Ru₅Pt₄ (I4/mmm) by PET-OMAD-S (machine-learned potential) → lowest optical-branch frequency at the BZ center (negative for an imaginary mode) 111.4 cm^-1
MoSi2-type Ti2Pd (I4/mmm), (101) surface, 8.8 Å film by MACE-MPA-0 (machine-learned potential) → surface energy per unit area 2.0 J m⁻²
MnCo2Al (P4/mmm) by PBEsol+DMFT → largest paramagnetic-state d-shell local moment at long times 3.233 μ_B, largest instantaneous d-shell moment m_inst 3.458 μ_B
MnN (I4/mmm), S_{N} center, 1 out of 16 by HSE06 hybrid DFT (remark: doubtful: the result may have an error that comes from the set-up or the analysis) → total spin magnetic moment of the cell 0.125 μ_B
InGa₆As₆Sb (Cm) by r2SCAN meta-GGA → a-axis lattice constant 7.101 Å, unit-cell edge length b 4.099 Å, lattice parameter c 23.62 Å
WCrO₄ (Cmmm), (0 1 0) facet, 13.4 Å thick by r2SCAN meta-GGA (remark: not the ground state) → surface energy per unit area 1.0 J m⁻²
La₆GaSn₂, thin film exposing the (101̄0) face, roughly 7 angstroms thick, using the ordered phase's crystallographic axes by DFT-LDA → calculated band-gap energy 0.0 eV
Ti₄C₃Ge MAX phase by AM05 → electronic DOS in a window of about ±0.4 eV centered on the Fermi energy 0.278 states/eV per atom